Simulation summary

- Mn₃FePt₄ [#10]: DFT (PBEsol) mean first-shell distance at the Pt site 2.776 Å
- IrNiAg₃Pt₂ [#8]: r2SCAN meta-GGA mean first-shell distance at the Pt site 2.769 Å
- ZrPt3Ge4 [Pm]: r2SCAN meta-GGA mean first-shell distance at the Pt site 2.782 Å
- BaPt₂BiSb [#11]: r2SCAN meta-GGA mean first-shell distance at the Pt site 2.828 Å